Calculated properties

LiV2O4 (space group P21); r2SCAN+U; computed direct band gap 0.53 eV